crystal, symmetry, method, bulk modulus B [GPa]
GaZn2Rh4Ti, "P4/mmm, #123", PET-OMat-S (machine-learned potential), 184
Ga4TeS3H4, "P1, #1", HSE06+D3(BJ), 18